First-principles data

Calculations on a Zn atom (bonded to 4 O; 3.16 Å from the defect) at interstitial H (charge -1; as a hydroxyl; nearest metals Zn at 2.4 Å, Zn at 2.5 Å, Ga at 2.5 Å, Zn at 2.9 Å and Zn at 3.1 Å) in InGaZnO4 quenched into the amorphous state at 270 K ps⁻¹ with r²SCAN (remark: such values missed their lab check; a learned potential made the glass; metals trap two of the electrons, and in HSE06 such forms are almost never as stable as charge +1) yield a ⁶⁷Zn quadrupolar coupling constant C_Q of 13.2 MHz and a η (EFG) of 0.64.